At the r²SCAN level, a Ga atom (bonded to 4 O; to 5 O without the defect; 2.60 Å from the defect) at an O vacancy holding one H (charge -1; as H on metal; the missing O was bonded to 1 In and 2 Ga; nearest metals Ga at 1.5 Å, Zn at 1.6 Å, Zn at 2.3 Å, Ga at 2.5 Å and Ga at 3.0 Å) in glassy InGaZnO₄ (remark: not checked against measurements; a learned potential made the glass; metals trap two of the electrons, and in HSE06 such forms are almost never as stable as charge +1; without the cell's charged background, about 0.2 eV higher per unit of positive charge; with the core hole its sign may differ) shows an initial-state Ga 1s core-level binding energy shift relative to the Ga average in the defect-free film of 0.05 eV and a Ga 1s BE shift (initial state only, same atom, defective minus pristine) of 0.48 eV. At the r²SCAN level, a Ga atom (bonded to 4 O; 2.38 Å from the defect) at interstitial H (charge +1; as a hydroxyl; nearest metals Ga at 2.4 Å, Ga at 2.4 Å, Zn at 2.4 Å, Ga at 2.7 Å and Zn at 2.8 Å) in amorphous indium gallium zinc oxide with an atomic ratio of In:Ga:Zn = 1:2:1 (remark: not checked against measurements; a learned potential made the glass; without the cell's charged background, about 0.2 eV higher per unit of positive charge; with the core hole its sign may differ) shows an initial-state Ga 1s core-level binding energy shift relative to the Ga average in the defect-free film of 0.17 eV and a Ga 1s BE shift (initial state only, same atom, defective minus pristine) of 0.31 eV. According to r²SCAN, a Ga atom (bonded to 4 O; 3.64 Å from the defect) at an O vacancy (charge 0; the missing O was bonded to 2 Ga and 2 Zn; nearest metals Ga at 1.4 Å, Ga at 1.6 Å, Zn at 2.1 Å, Zn at 2.6 Å and Ga at 3.4 Å) in amorphous Ga-Zn oxide (Ga:Zn = 2:1) (remark: not checked against measurements; a learned potential made the glass; with the core hole its sign may differ) has an initial-state Ga 1s core-level binding energy shift relative to the Ga average in the defect-free film of 0.07 eV and a Ga 1s BE shift (initial state only, same atom, defective minus pristine) of -0.07 eV. At the r²SCAN level, a Ga atom (bonded to 5 O; 3.06 Å from the defect) at an O vacancy holding one H (charge +1; as H on metal; the missing O was bonded to 3 In and 1 Ga; nearest metals Ga at 1.9 Å, In at 2.2 Å, In at 2.5 Å, In at 2.8 Å and In at 3.2 Å) in non-crystalline In-Ga oxide of metal composition In:Ga = 1:1 (remark: not checked against measurements; a learned potential made the glass; without the cell's charged background, about 0.2 eV higher per unit of positive charge; with the core hole its sign may differ) shows an initial-state Ga 1s core-level binding energy shift relative to the Ga average in the defect-free film of 0.02 eV and a Ga 1s BE shift (initial state only, same atom, defective minus pristine) of 0.06 eV. At the r²SCAN level, a Ga atom (bonded to 4 O; 3.93 Å from the defect) at an O vacancy (charge 0; the missing O was bonded to 1 In and 2 Ga; nearest metals In at 1.5 Å, Ga at 1.8 Å, Ga at 2.5 Å, Ga at 3.4 Å and Ga at 3.7 Å) in non-crystalline In-Ga oxide of metal composition In:Ga = 1:5 (remark: not checked against measurements; a learned potential made the glass; with the core hole its sign may differ) shows an initial-state Ga 1s core-level binding energy shift relative to the Ga average in the defect-free film of -0.09 eV and a Ga 1s BE shift (initial state only, same atom, defective minus pristine) of -0.31 eV. At the r²SCAN level, a Ga atom (bonded to 5 O; 2.91 Å from the defect) at an O vacancy holding one H (charge -1; as H on metal; the missing O was bonded to 3 Ga; nearest metals Ga at 1.3 Å, Ga at 1.6 Å, Ga at 2.6 Å, Ga at 3.5 Å and Ga at 3.5 Å) in glassy Ga₂O₃ (remark: not checked against measurements; a learned potential made the glass; metals trap two of the electrons, and in HSE06 such forms are almost never as stable as charge +1; without the cell's charged background, about 0.2 eV higher per unit of positive charge; with the core hole its sign may differ) shows an initial-state Ga 1s core-level binding energy shift relative to the Ga average in the defect-free film of -0.03 eV and a Ga 1s BE shift (initial state only, same atom, defective minus pristine) of 0.09 eV. According to r²SCAN, a Ga atom (bonded to 4 O; 3.14 Å from the defect) at interstitial H (charge +1; as a hydroxyl; nearest metals Ga at 2.4 Å, Ga at 2.4 Å, In at 2.9 Å, In at 3.1 Å and Ga at 3.1 Å) in amorphous In-Ga-Zn oxide (In:Ga:Zn = 2:2:1) (remark: not checked against measurements; a learned potential made the glass; without the cell's charged background, about 0.2 eV higher per unit of positive charge; with the core hole its sign may differ) has an initial-state Ga 1s core-level binding energy shift relative to the Ga average in the defect-free film of 0.23 eV and a Ga 1s BE shift (initial state only, same atom, defective minus pristine) of 0.09 eV. At the r²SCAN level, a Ga atom (neighbours O at 1.83, 1.94, 1.95, 1.98 and 2.01 Å; nearest metal Zn at 3.07 Å) in amorphous indium gallium zinc oxide with an atomic ratio of In:Ga:Zn = 4:2:3 (quenched structure 5, no defects) (remark: not checked against measurements; a learned potential made the glass) shows an initial-state Ga 1s core-level binding energy shift relative to the Ga average in the defect-free film of 0.31 eV. According to r²SCAN, a Ga atom (bonded to 4 O; 3.25 Å from the defect) at interstitial H (charge -1; as H on metal; nearest metals In at 1.9 Å, In at 2.0 Å, In at 2.4 Å, Ga at 2.7 Å and Ga at 3.2 Å) in non-crystalline In-Ga oxide of metal composition In:Ga = 2:1 (remark: not checked against measurements; a learned potential made the glass; usually not the lowest form at this charge; without the cell's charged background, about 0.2 eV higher per unit of positive charge; with the core hole its sign may differ) has an initial-state Ga 1s core-level binding energy shift relative to the Ga average in the defect-free film of -0.56 eV and a Ga 1s BE shift (initial state only, same atom, defective minus pristine) of -0.22 eV. According to r²SCAN, a Ga atom (bonded to 4 O; 3.85 Å from the defect) at an O vacancy holding one H (charge -1; as H on metal; the missing O was bonded to 2 Ga and 1 Zn; nearest metals Zn at 1.2 Å, Ga at 1.8 Å, Ga at 2.2 Å, Zn at 3.1 Å and Zn at 3.6 Å) in amorphous indium gallium zinc oxide with an atomic ratio of In:Ga:Zn = 1:3:2 (remark: not checked against measurements; a learned potential made the glass; metals trap two of the electrons, and in HSE06 such forms are almost never as stable as charge +1; includes a lasting rearrangement of the glass; without the cell's charged background, about 0.2 eV higher per unit of positive charge; with the core hole its sign may differ) has an initial-state Ga 1s core-level binding energy shift relative to the Ga average in the defect-free film of -0.19 eV and a Ga 1s BE shift (initial state only, same atom, defective minus pristine) of -0.18 eV. According to r²SCAN, a Ga atom (with a share of the trapped electrons; neighbours O at 1.88, 1.94, 1.95 and 2.14 Å; nearest metal In at 2.80 Å; 1.66 Å from the defect) at an O vacancy (charge 0; the missing O was bonded to 1 In, 1 Ga and 2 Zn; nearest metals Ga at 1.7 Å, In at 1.9 Å, Zn at 2.0 Å, Zn at 2.6 Å and Ga at 2.8 Å) in amorphous In-Ga-Zn oxide (In:Ga:Zn = 2:1:3) (remark: not checked against measurements; a learned potential made the glass; it may ionize in a larger cell; with the core hole its sign may differ) has an initial-state Ga 1s core-level binding energy shift relative to the Ga average in the defect-free film of 0.22 eV and a Ga 1s BE shift (initial state only, same atom, defective minus pristine) of 0.09 eV. According to r²SCAN, a Ga atom (bonded to 4 O; 2.92 Å from the defect) at an O vacancy holding one H (charge +1; as H on metal; the missing O was bonded to 1 In, 2 Ga and 1 Zn; nearest metals Ga at 1.8 Å, Zn at 1.9 Å, In at 2.6 Å, Ga at 2.9 Å and Ga at 3.3 Å) in amorphous In-Ga-Zn oxide (In:Ga:Zn = 1:3:6) (remark: not checked against measurements; a learned potential made the glass; includes a lasting rearrangement of the glass; without the cell's charged background, about 0.2 eV higher per unit of positive charge; with the core hole its sign may differ) has an initial-state Ga 1s core-level binding energy shift relative to the Ga average in the defect-free film of -0.05 eV and a Ga 1s BE shift (initial state only, same atom, defective minus pristine) of -0.17 eV. According to r²SCAN, a Ga atom (bonded to 5 O; 2.40 Å from the defect) at an O vacancy holding two H (charge +2; as one H on metal and a hydroxyl; the missing O was bonded to 1 In and 2 Ga; nearest metals Ga at 2.0 Å, In at 2.0 Å, Ga at 2.5 Å, Zn at 3.5 Å and Ga at 3.5 Å) in amorphous indium gallium zinc oxide with an atomic ratio of In:Ga:Zn = 2:3:1 (remark: not checked against measurements; a learned potential made the glass; without the cell's charged background, about 0.2 eV higher per unit of positive charge; with the core hole its sign may differ) has an initial-state Ga 1s core-level binding energy shift relative to the Ga average in the defect-free film of 0.14 eV and a Ga 1s BE shift (initial state only, same atom, defective minus pristine) of 0.20 eV. According to r²SCAN, a Ga atom (bonded to 4 O; to 5 O without the defect; 2.35 Å from the defect) at an O vacancy holding two H (charge 0; as two H on metals; the missing O was bonded to 3 In and 1 Ga; nearest metals In at 2.2 Å, In at 2.2 Å, In at 2.2 Å, Ga at 2.3 Å and In at 3.1 Å) in amorphous indium gallium zinc oxide with an atomic ratio of In:Ga:Zn = 4:1:1 (remark: not checked against measurements; a learned potential made the glass; with the core hole its sign may differ) has an initial-state Ga 1s core-level binding energy shift relative to the Ga average in the defect-free film of 0.16 eV and a Ga 1s BE shift (initial state only, same atom, defective minus pristine) of 0.25 eV. According to r²SCAN, a Ga atom (bonded to 4 O; 3.71 Å from the defect) at an O vacancy (charge 0; the missing O was bonded to 1 In and 2 Ga; nearest metals Ga at 1.6 Å, Ga at 1.7 Å, In at 2.2 Å, In at 3.3 Å and Ga at 3.5 Å) in non-crystalline In-Ga oxide of metal composition In:Ga = 1:2 (remark: not checked against measurements; a learned potential made the glass; with the core hole its sign may differ) has an initial-state Ga 1s core-level binding energy shift relative to the Ga average in the defect-free film of 0.17 eV and a Ga 1s BE shift (initial state only, same atom, defective minus pristine) of -0.10 eV. At the r²SCAN level, a Ga atom (bonded to 4 O; 3.87 Å from the defect) at an O vacancy (charge +2; the missing O was bonded to 1 In, 1 Ga and 2 Zn; nearest metals Zn at 2.4 Å, In at 2.5 Å, Zn at 2.7 Å, Zn at 2.9 Å and Ga at 3.0 Å) in amorphous indium gallium zinc oxide with an atomic ratio of In:Ga:Zn = 1:1:2 (remark: not checked against measurements; a learned potential made the glass; includes a lasting rearrangement of the glass; without the cell's charged background, about 0.2 eV higher per unit of positive charge; with the core hole its sign may differ) shows an initial-state Ga 1s core-level binding energy shift relative to the Ga average in the defect-free film of 0.03 eV and a Ga 1s BE shift (initial state only, same atom, defective minus pristine) of -0.07 eV. At the r²SCAN level, a Ga atom (bonded to 6 O; 3.79 Å from the defect) at interstitial H (charge +1; as a hydroxyl; nearest metals Zn at 2.2 Å, Ga at 2.4 Å, Zn at 2.4 Å, In at 2.6 Å and In at 2.8 Å) in amorphous indium gallium zinc oxide with an atomic ratio of In:Ga:Zn = 2:1:1 (remark: not checked against measurements; a learned potential made the glass; without the cell's charged background, about 0.2 eV higher per unit of positive charge; with the core hole its sign may differ) shows an initial-state Ga 1s core-level binding energy shift relative to the Ga average in the defect-free film of 0.04 eV and a Ga 1s BE shift (initial state only, same atom, defective minus pristine) of 0.05 eV. According to r²SCAN, a Ga atom (bonded to 4 O; 3.88 Å from the defect) at interstitial H (charge -1; as H on metal; nearest metals Zn at 1.6 Å, Zn at 1.7 Å, Zn at 2.9 Å, Ga at 3.2 Å and In at 3.5 Å) in amorphous In-Ga-Zn oxide (In:Ga:Zn = 1:1:4) (remark: not checked against measurements; a learned potential made the glass; usually not the lowest form at this charge; includes a lasting rearrangement of the glass; without the cell's charged background, about 0.2 eV higher per unit of positive charge; with the core hole its sign may differ) has an initial-state Ga 1s core-level binding energy shift relative to the Ga average in the defect-free film of -0.14 eV and a Ga 1s BE shift (initial state only, same atom, defective minus pristine) of 0.09 eV. According to r²SCAN, a Ga atom (bonded to 4 O; 3.92 Å from the defect) at an O vacancy holding one H (charge -1; as H on metal; the missing O was bonded to 2 Ga and 2 Zn; nearest metals Zn at 1.9 Å, Ga at 2.1 Å, Ga at 2.1 Å, Zn at 2.2 Å and Zn at 3.2 Å) in non-crystalline Ga-Zn oxide of metal composition Ga:Zn = 1:1 (remark: not checked against measurements; a learned potential made the glass; metals trap two of the electrons, and in HSE06 such forms are almost never as stable as charge +1; without the cell's charged background, about 0.2 eV higher per unit of positive charge; with the core hole its sign may differ) has an initial-state Ga 1s core-level binding energy shift relative to the Ga average in the defect-free film of -0.37 eV and a Ga 1s BE shift (initial state only, same atom, defective minus pristine) of -0.05 eV. At the r²SCAN level, a Ga atom (neighbours O at 1.81, 1.82 and 1.84 Å; H at 1.67 Å; nearest metal In at 3.12 Å; 1.66 Å from the defect) at an O vacancy holding two H (charge +2; as one H on metal and a hydroxyl; the missing O was bonded to 2 In and 1 Ga; nearest metals Ga at 1.7 Å, In at 2.1 Å, Zn at 3.2 Å, In at 3.3 Å and Zn at 3.4 Å) in amorphous indium gallium zinc oxide with an atomic ratio of In:Ga:Zn = 5:1:6 (remark: not checked against measurements; a learned potential made the glass; without the cell's charged background, about 0.2 eV higher per unit of positive charge; with the core hole its sign may differ) shows an initial-state Ga 1s core-level binding energy shift relative to the Ga average in the defect-free film of 0.54 eV and a Ga 1s BE shift (initial state only, same atom, defective minus pristine) of 0.34 eV. At the r²SCAN level, a Ga atom (bonded to 4 O; 3.46 Å from the defect) at interstitial H (charge +1; as a hydroxyl; nearest metals Ga at 2.3 Å, Zn at 2.4 Å, Ga at 2.5 Å, Ga at 2.9 Å and In at 3.3 Å) in amorphous indium gallium zinc oxide with an atomic ratio of In:Ga:Zn = 2:1:2 (remark: not checked against measurements; a learned potential made the glass; includes a lasting rearrangement of the glass; without the cell's charged background, about 0.2 eV higher per unit of positive charge; with the core hole its sign may differ) shows an initial-state Ga 1s core-level binding energy shift relative to the Ga average in the defect-free film of 0.02 eV and a Ga 1s BE shift (initial state only, same atom, defective minus pristine) of 0.04 eV. According to r²SCAN, a Ga atom (bonded to 5 O and 1 H; to 4 O without the defect; 1.84 Å from the defect) at an O vacancy holding one H (charge +1; as H on metal; the missing O was bonded to 3 Ga; nearest metals Ga at 1.8 Å, Ga at 2.0 Å, Ga at 2.0 Å, Zn at 3.2 Å and Ga at 3.4 Å) in non-crystalline Ga-Zn oxide of metal composition Ga:Zn = 5:1 (remark: not checked against measurements; a learned potential made the glass; includes a lasting rearrangement of the glass; without the cell's charged background, about 0.2 eV higher per unit of positive charge; with the core hole its sign may differ) has an initial-state Ga 1s core-level binding energy shift relative to the Ga average in the defect-free film of 0.43 eV and a Ga 1s BE shift (initial state only, same atom, defective minus pristine) of 0.53 eV.